film of monoclinic In6S7(100) on tetragonal AlInP2(100) [zincblende (110)] by r²SCAN+rVV10 => ideal work of separation (W_sep) 1.09 J/m², shortest interatomic distance across the interface 2.26 angstrom, potential step due to the interface dipole 0.389 eV
orthorhombic SrCaSn(100)/orthorhombic Ba2ZnSb2(010) heterointerface by r²SCAN+rVV10 with HSE06 band edges => VBM of SrCaSn relative to Ba2ZnSb2 0.196 eV, CBM of SrCaSn relative to Ba2ZnSb2 0.200 eV